First-principles data

reaction of HCl with Al(OH)2(SbH2)(H2O) in water to give AlCl(OH)2(H2O) and SbH3, 1 M undissociated species in pure water, implicit solvent only by r²SCAN-D4/SMD//B3LYP-D4 (remark: checked against only a few measurements) -> free-energy change ΔG from reactants to products at 25 °C -124.9 kJ/mol
isolated system of one neutral hydrogen atom and one neutral cesium atom, lowest state identified, spin-unrestricted SCF by scalar-relativistic MP2 (remark: unlike r2SCAN's) -> net number of unpaired electrons at 0.2 Å 0.00